DFT results

Cr2Se2IBr (space group Pmm2)
functional: r2SCAN+rVV10
B0: 29 GPa

trigonal Fe8Nb3Zr (space group P3m1, #156)
functional: r2SCAN meta-GGA
B0: 161 GPa